First-principles data

With PET-OMat-S+D3(BJ) (machine-learned potential), we obtain for ordered In0.2Ga0.8P (No. 119) a lowest optical phonon at the zone centre (negative if imaginary) of 57.84 cm⁻¹, a mean lattice thermal conductivity at 300 K of 40.85 W/(m K), a lattice thermal conductivity across the c axis at 300 K of 48.01 W/(m K) and a mean lattice thermal conductivity at 300 K with a single isotope of each element of 42.90 W/(m K). Calculations on BaCuGe (No. 194) with DFT-PBEsol yield a bulk modulus of 52 GPa. With DFT-PBEsol, we obtain for Sr5MgS6 (No. 12) a formation energy of -2.04 eV/atom. Calculations on ZrS3 (P21/m) (-2% uniaxial strain along [100]) with PET-OMat-S+D3(BJ) (machine-learned potential) (remark: without LO-TO splitting) yield a highest zone-center phonon frequency of 523 cm-1. Experimentally, unstrained ZrS3 (ZrSe3 type, P21/m) has a highest zone-centre phonon of 530 cm⁻¹ (Ag mode, S-S pair stretch, Raman). Calculations on FeCo4Ge3 (P4/mmm) with DFT-HSE06 yield a density of states within about 0.2 eV of the Fermi level of 0.193 states/eV per atom, a spin polarisation near the Fermi level of 39.36 % and a largest spin moment on one atom of 3.370 μB. Calculations on TiNb2Si6 (No. 21) with DFT-PBEsol yield a volume of 14.2 Å³/atom. Calculations on Rb4AuI3 (No. 65) with r2SCAN+D4 yield a calculated band gap of 3.65 eV. Calculations on LaH2I (R-3m) with DD-RSH-CAM yield a calculated smallest direct gap of 3.949 eV. With rVV10, we obtain for Zr2SnS2Se4 (No. 156) (-1.2% axial strain in the [11-20] direction) a lowest optical phonon at the zone centre (negative if imaginary) of 21.27 cm⁻¹. With DFT-PBEsol, we obtain for Ru3GeSi2 (P4/mmm) an elastic constant C33 of 482.3 GPa, an elastic constant C44 of 73.55 GPa, a Drude plasma energy (mean over directions) of 5.766 eV, a Drude plasma energy (in the basal plane) of 5.882 eV, a Drude plasma energy (along c) of 5.526 eV and a resistivity times mean free path, ρλ (mean over directions) of 15.84 10⁻¹⁶ Ω m². With revPBE0, we obtain for Cd2Hg2ZnSe5 (No. 8) a volume of 28.4 Å³/atom. Calculations on BaSr2ZrAl2O9 (No. 164) (+1% biaxial (0001) strain at constant perpendicular cell length) with DFT-PBEsol (remark: without LO-TO splitting) yield a highest zone-center phonon frequency of 746 cm-1. Calculations on Mg2HgBN3 (No. 194) with PET-OMat-S (machine-learned potential) (remark: doubtful: the cell is unstable against strain in DFT) yield a bulk modulus of 93 GPa. With HISS, we obtain for NaInSe2 (No. 164) (biaxially strained by -3% in the (0001) plane) a calculated band gap of 2.29 eV. Calculations on ZnTiO3 (zinc metatitanate) (No. 36) with PET-MAD-S 1.6 (machine-learned potential) yield a lowest optical phonon at the zone centre (negative if imaginary) of 57.59 cm⁻¹, a mean lattice thermal conductivity at 300 K of 3.352 W/(m K) and a mean lattice thermal conductivity at 300 K with a single isotope of each element of 3.367 W/(m K). Calculations on LaFBr2 (No. 194) with BEEF-vdW yield a calculated smallest direct gap of 3.162 eV. Calculations on Pd5Ge7 (No. 107) with SG4 yield a volume of 17.0 Å³/atom. Calculations on ThOsH6 (R-3m) (at 4 GPa) with mBJ+SOC yield a calculated smallest direct gap of 2.732 eV. With SevenNet-l3i5 (machine-learned potential), we obtain for Al4NiZn3 (No. 123) a volume of 15.0 Å³/atom. With DFT-r2SCAN, we obtain for Ti2WMoC4 (No. 10) a formation energy of -0.57 eV/atom. Calculations on Sr4BiTe2Br (No. 139) with PBEsol+D3 yield a volume of 35.2 Å³/atom. Calculations on AgBi3S6 (No. 2) (+1.6% axial strain in the [010] direction) with DFT-r2SCAN yield a longest distance from S to its first shell of neighbours of 3.058 Å and a mean transverse strain of -0.737 %. With HSE03, we obtain for Li3GaI4 (No. 139) a calculated band gap of 2.05 eV. Calculations on La3Al (No. 221) with DFT-r2SCAN yield a volume of 31.0 Å³/atom. Calculations on La2LiCuSi2 (No. 187) with DFT-r2SCAN yield a density of 5.023 g/cm³, a mean distance to the nearest neighbour of 2.756 Å, a lattice constant a of 4.374 Å, a lattice constant c of 8.070 Å and a mean distance from the Li site to its 3 nearest neighbours of 2.525 Å. Calculations on In2Au4PBi (No. 139) with DFT-r2SCAN yield a bulk modulus of 83 GPa. With LAK, we obtain for Rb2KTlI4 (No. 10) (-2.4% axial strain in the [100] direction) a calculated band gap of 3.86 eV. Calculations on Mg3BN3 (magnesium boron nitride) (No. 194) with DD-r2SCANH yield a calculated band gap of 3.53 eV. Calculations on AlHf2Ti (No. 123) (with the lattice vectors of HgHf2Ti) with TASK yield a density of states within about 0.2 eV of the Fermi level of 0.961 states/eV per atom and a mean Fermi velocity of 3.402 10⁵ m/s. With MACE-MPA-0 (machine-learned potential), we obtain for FeCd3Se4 (No. 111) an elastic Debye temperature of 156.5 K. Calculations on NaLiSrSiO4 (No. 82) (biaxially strained by -1% in the (001) plane) with DFT-PBEsol yield a volume of 11.8 Å³/atom. Calculations on ScZrNi4Ga2 (P-6m2) with DFT-r2SCAN yield a volume of 14.3 Å³/atom.